Calculated properties

Formula	Symmetry	System	Functional	Remark	Result
rhombohedral Ba₇Zr(BO₃)₆	No. 148	O vacancy (VO), site (0.04, 0.87, 0.17), multiplicity 18, Wyckoff letter f	DD-RSH-CAM	-	trap depth Ec − Et (-1/-2) 0.83 eV
1L-BiITe/1L-WS₂	-	-	HSE06 with a spin-orbit shift	-	computed Eg(bottom layer) 2.044 eV; computed Eg(top layer) 0.974 eV
cubic TiCuAuIn	No. 216	gold-197 Mössbauer spectra	r²SCAN	-	quadrupolar splitting for Au -0.05 mm/s; EFG Vzz (Au) -0.50 ×10²¹ V/m²; asymmetry parameter η of the Au EFG tensor 0.00
rhombohedral HfCu₂Au₂	No. 166	-	r²SCAN	-	EFG Vzz (Hf) 0.57 ×10²¹ V/m²; absolute value of eQV_zz/h at the hafnium nucleus 46.2 MHz; highest zero-field quadrupole resonance frequency of the Hf nuclei 9.91 MHz
orthorhombic HoAuAl	No. 62	-	r²SCAN	-	EFG Vzz (Au) 11.0 ×10²¹ V/m²; asymmetry parameter η of the Au EFG tensor 0.80; absolute value of eQV_zz/h at the gold nucleus 145 MHz; highest zero-field quadrupole resonance frequency of the Au nuclei 80.1 MHz
trigonal AgScSe₂	No. 164	H in an interstitial position (Hᵢ)	DD-RSH-CAM	-	trap level Et − Ev (+1/-1) 0.94 eV; trap depth Ec − Et (+1/-1) 0.77 eV
Cr2SnGeO8	C2/m	-	r2SCAN with spin–orbit coupling	-	Cr orbital magnetic moment (spin quantization axis along b) -0.037 Bohr magnetons
trigonal AuInSb	No. 156	gold-197 Mössbauer spectra	r2SCAN+rVV10	-	quadrupolar splitting for Au 0.11 mm/s; EFG Vzz (Au) 1.06 ×10²¹ V/m²; asymmetry parameter η of the Au EFG tensor 0.00
cubic GaAs(111)B/cubic GaP(111)A stack, fit 4	-	-	HSE	not checked against measurements	electron barrier from the substrate into the film -0.26 eV
Sr3Pt2Sn3	Cmcm	-	r²SCAN	-	EFG Vzz (Pt) 13.7 ×10²¹ V/m²; asymmetry parameter η of the Pt EFG tensor 0.15
BaIr2Si2	I4/mmm	193Ir Mössbauer spectrum	r²SCAN	-	quadrupolar splitting for Ir 1.69 mm/s; EFG Vzz (Ir) 11.0 ×10²¹ V/m²; asymmetry parameter η of the Ir EFG tensor 0.00
tetragonal La₄FeZn₃	No. 123	-	r²SCAN	-	magnetic moment per atom 0.29 μ_B/atom
monoclinic Cu₂ZnSiTe₂Se₂	No. 5	-	GW (G0W0 from r2SCAN)	-	computed minimum vertical gap between the valence and conduction bands 1.41 eV; computed band gap including spin-orbit coupling 1.31 eV; computed direct band gap with SOC 1.31 eV
Mn6AlGe	P4/mmm	-	r²SCAN	-	magnetic polarization J 0.35 T; P(EF) -72 %
orthorhombic Sc₃Au₄Sn₄	No. 71	gold-197 Mössbauer spectra	r²SCAN	-	quadrupolar splitting for Au -0.82 mm/s; EFG Vzz (Au) -7.72 ×10²¹ V/m²; asymmetry parameter η of the Au EFG tensor 0.06
trigonal Ba₃P₆O₆N₈	No. 147	La dopant on a Ba site (LaBa), 1a position, fractional coordinates 0, 0, 0, equilibrated with the crystal's decomposition phases	r2SCAN with HSE06 band edges	further charges may be stable	formation energy (EF = Eg/2) 1.47 eV